* tetragonal CoPaZr (P4/mbm), (211) slab, without spin polarization: r2SCAN γ_surf 1.69 J/m^2
* orthorhombic Ba3P4Pd4 (Pmmm): r2SCAN D_calc 6.70 g/cm³, energy relative to competing phases 28 meV per atom, E_coh per atom 4.26 eV/atom, total DOS at the Fermi energy 0.29 per eV per atom
* tetragonal AuCu7 (P4/mmm), (100) slab: r²SCAN+rVV10 γ_surf 1.92 J/m^2
* D8m Si3W5, (100) slab: r2SCAN γ_surf 2.48 J/m^2
* rhombohedral Ge3NaSbTe5 (R3m): the study of doping limits (r²SCAN+rVV10, against HSE06's band edges) n-type doping limit below the conduction band minimum 0.903 eV, E_F − E_V at the p-type doping limit 0.22 eV
* tetragonal C2SiV5 (I4/mcm), N_i defect: r2SCAN single-atom nitrogen binding energy in the host -0.89 eV, relaxation volume of one N interstitial 7.9 Å3, net cell magnetic moment change ΔM for one added N atom 0.00 μB
* rhombohedral Nd5S2Se2 (R-3m): r2SCAN (remark: 4f moments left out; the magnetic order is undecided) net spin moment 0.00 μB per atom
* orthorhombic O3SiSr (P2_12_12_1): G0W0@r²SCAN calculated fundamental band gap from G₀W₀ 7.87 eV
* orthorhombic HfNZr2 (C222_1): r²SCAN+rVV10 (remark: 55% if the elements aren't told apart) Wulff area fraction of the main facet family 37 %
* Cs2AuBr5 (P4/mmm): HSE06 calculated band gap 0.00 eV
* LaCu2Al4Si (Pmm2): r²SCAN+rVV10 equilibrium crystal shape (ECS) elongation 1.09, Wulff shape flatness 1.01, Wulff area fraction of the main facet family 25 %, average surface energy γ_avg of the Wulff particle 1.447 J/m^2, E_form (5 nm NP) -0.160 eV/atom, particle sphericity from the Wulff construction 0.96
* monoclinic C2Ho2Se (C2/c): r2SCAN D_calc 8.06 g/cm³, energy relative to competing phases 37 meV per atom, total DOS at the Fermi energy 0.25 per eV per atom
* cubic Ca2O7Sb2 (Fd-3m): r2SCAN enthalpy of formation -2.33 eV/atom
* orthorhombic AuGa (Pnma): r2SCAN enthalpy of formation -0.22 eV/atom
* tetragonal BeCdP4Si2 (I-4): DD-RSH-CAM with spin-orbit coupling calculated band gap 2.04 eV
* cryolite-type F6K3Y (P2_1/c): HSEsol calculated smallest direct gap 8.84 eV, D_calc 2.92 g/cm³, energy relative to competing phases 14 meV per atom